First-principles data

* monoclinic HfO2 (P21/c), W on Hf's site, charge +2: r2SCAN distance between W and its 7th closest O neighbour 2.17 Å, k$_{stretch}$(W–O) for the 7th nearest O -1.4 eV/Å²